We ran r²SCAN-L on MAX-phase Ti₂AlN and found that its N(E) within ~0.2 eV of EF is 0.468 states/eV per atom.